Formula & System & Method & Remark & ¹⁷⁷Hf Fermi contact hyperfine interaction [MHz] & Dipolar ¹⁷⁷Hf hyperfine coupling constant T (A∥ = a_iso + 2T) [MHz] \\
\hline
ferroelectric orthorhombic HfO₂ & substitutional tungsten on the hafnium site (W(Hf)), charge -1, spin 3/2, about C1 symmetry, nucleus: Hf with 7 O at 2.05 to 2.22 Å, 3.4 Å from the atom with the most spin & PBEsol on HSE06 geometries & hardly checked against measurements for such a metal; the electron may be partly the host's own; the isotropic part lacks core polarization & 11.0 & -0.24 \\